double perovskite IrLa2NaO6 was studied in r2SCAN meta-GGA, where its maximum on-site magnetic moment equals 0.82 Bohr magnetons, its magnetic polarization J equals 0.00 T and its energy of the lowest non-ferromagnetic order relative to the ferromagnetic state equals -2 meV per magnetic atom. SnAlAgSe4 [I-4] was studied in r²SCAN+rVV10, where its ρ_calc equals 5.06 g/cc, its decomposition energy ΔE_d (compound minus competing phases) equals 14 meV/atom and its cohesive energy equals 3.61 eV atom⁻¹. Within r²SCAN+rVV10, the (100) surface of InAsSe [Pbam] is found to have a surface energy σ of 0.18 J/m2. Within r2SCAN meta-GGA, the (001) surface of Lu2TiO5 [Ama2] is found to have a surface energy σ of 0.94 J/m2. Within HSE06 hybrid DFT, wurtz-kesterite ZnAg2SiS4 (carriers: electrons) is found to have a smallest principal electron effective mass (HSE06) of 0.22 mₑ, an effective mass m* of electrons along the axis of largest mass from the HSE06 hybrid functional of 0.25 mₑ, an assured electron DOS mass m_de calculated with the HSE06 hybrid functional of 0.23 mₑ, a HSE06 conduction-band complexity factor of 1, an assured n-type complexity factor calculated with the HSE06 hybrid functional of 1 and a min[E_CB2(k) − E_CB1(k)] for k near the CBM (HSE06) of 1.1 eV. Within r2SCAN meta-GGA, AuHf2 [I4/mmm] is found to have a ΔH_f of -0.47 eV atom⁻¹. Ni2CuSi4 [R-3m] was studied in r2SCAN meta-GGA, where its ρ_calc equals 5.33 g/cc, its decomposition energy ΔE_d (compound minus competing phases) equals 260 meV/atom, its cohesive energy equals 4.61 eV atom⁻¹ and its DOS at E_F equals 0.37 per eV per atom. Within r2SCAN meta-GGA, CrTi2B6 [P6/mmm] is found to have a ρ_calc of 4.73 g/cc, a decomposition energy ΔE_d (compound minus competing phases) of 12 meV/atom, a cohesive energy of 6.40 eV atom⁻¹ and a DOS at E_F of 0.18 per eV per atom. The (0001) surface of Li3GdSb2 [P-3m1] was studied in r2SCAN meta-GGA, where its surface energy σ equals 0.50 J/m2. TmNiO3 [Pnma] was studied in r2SCAN meta-GGA, where its B_0 equals 209 GPa. Within r2SCAN meta-GGA, Ge3Si13 [P1] is found to have a shear modulus G of 67 GPa and a Young's modulus (Y) of 161 GPa. sodium tantalate (NaTaO3) [Cmcm] was studied in r²SCAN+rVV10, where its net magnetic moment μ equals 0.00 μ_B/atom. Within r²SCANh, Sr15Ge17O48 [I4mm] (no spin) is found to have a ρ_calc of 6.33 g/cc. Within r²SCAN+rVV10, ScZnKTe3 [Cmcm] is found to have a ΔH_f of -1.16 eV atom⁻¹. Within r²SCAN+rVV10, V2TlTe4 [C2/m] is found to have a ρ_calc of 6.66 g/cc, a decomposition energy ΔE_d (compound minus competing phases) of 39 meV/atom, a cohesive energy of 3.63 eV atom⁻¹ and a DOS at E_F of 0.41 per eV per atom. RuCa2Si2 [Immm] was studied in r2SCAN meta-GGA, where its average surface energy of the equilibrium crystal shape equals 1.019 J/m2, its surface area fraction of the dominant form on the equilibrium crystal shape equals 33 %, its flatness of the crystal's equilibrium form equals 1.02, its crystal elongation from the Wulff construction equals 1.6, its particle sphericity from the Wulff construction equals 0.91 and its formation energy of a 5 nm nanoparticle equals -0.396 eV atom⁻¹. Be2AuTi2 [P4/mbm] was studied in r2SCAN meta-GGA, where its B_0 equals 150 GPa. The (130) surface of La3Cu3In [Cmcm] was studied in the study of adsorption in HSE06 (starting from r²SCAN's structures), where its HSE06 adsorption energy of H equals -0.91 eV, its HSE06 adsorption energy of CH3 equals 0.06 eV and its atomic hydrogen adsorption energy minus CH3 adsorption energy with the HSE06 hybrid functional equals -0.97 eV. Au2BaO4 [I41/a] was studied in HSE06 hybrid DFT, where its calculated smallest valence-to-conduction band separation at the same k-point equals 3.12 eV. Within r²SCAN+rVV10, the (100) surface of Bi5Pt2 [C2/c] is found to have an E_vac − E_F of 4.25 eV. The (100) surface of Al16Os7Sc6 [Fm-3m] was studied in r2SCAN meta-GGA, where its r2SCAN molecular adsorption energy of CH4 equals -0.21 eV. Within r2SCAN meta-GGA, Pt2Sc [I41/amd] is found to have a B_0 of 188 GPa. Within HSE06 with spin-orbit coupling where it matters, at 300 K, AlGa3P4 [I-42m] (carriers: electrons) is found to have a HSE06 electron DOS mass of 1.32 mₑ. Within r²SCAN, against HSE06's band edges, interstitial Pd in Y3BiO6 [R-3] is found to have a donor ionisation energy (E_C − E_D) of 2.85 eV, an acceptor ionization energy of 2.26 eV and a depth ΔE of the deepest defect level from the closer of E_c and E_v of 1.58 eV. Within r²SCAN+rVV10, Zn(IO3)(OH) [Cc] is found to have a ρ_calc of 4.44 g/cc, a decomposition energy ΔE_d (compound minus competing phases) of 56 meV/atom and a cohesive energy of 3.26 eV atom⁻¹. Zn2BaO3 [Immm] was studied in r²SCANh, where its mean atomic volume equals 13.2 Å^3/atom. Within band alignment in G0W0 (on r²SCAN's bands), the (0001) surface of RbK2ScV2O8 [P-3m1] is found to have a G₀W₀ ionization energy (IE) of the lowest-energy facet of 7.36 eV and a G0W0 electron affinity of the most stable surface of 1.70 eV. Within r2SCAN meta-GGA, the (001) surface of Zn4NiZr [Pmma] is found to have a r2SCAN molecular adsorption energy of CO2 of -1.87 eV. Within a calculation of effective masses (r²SCAN on HSE06's structure, without spin-orbit coupling), Al2InN3 [Cmc21] is found to have a conduction-band density of states effective mass of 0.28 mₑ, a hole density-of-states effective mass of 2.00 mₑ, a ⟨m_h*⟩ of 1.57 mₑ, a minimum energy separation to the next conduction band for states near the CBM of 2.33 eV, an electron effective mass in the lightest direction of 0.28 mₑ and a m*_e along the heaviest axis of 0.29 mₑ. Na2Ni(C3H2O3N3)4·6H2O [P-1] was studied in r²SCAN+rVV10, where its net magnetic moment μ equals 0.00 μ_B/atom. Within r²SCAN+rVV10, SnIn6Pt2Pr [I4/mmm] is found to have a mean atomic volume of 23.2 Å^3/atom. A neutral vacancy on the nitrogen sublattice in PtCa3N [Pnma] was studied in r2SCAN meta-GGA, where its vacancy-induced change in total magnetic moment equals 0.00 Bohr magnetons.